{"formula": "ZrPt3Se8", "sg": "#10", "xc": "PBE+D3(BJ)", "lattice constant a [Å]": 6.371, "lattice constant b [Å]": 3.751, "lattice constant c [Å]": 10.73, "density [g/cm³]": 8.471, "mean distance to the nearest neighbour [Å]": 2.551, "β of the conventional cell [°]": 90.79}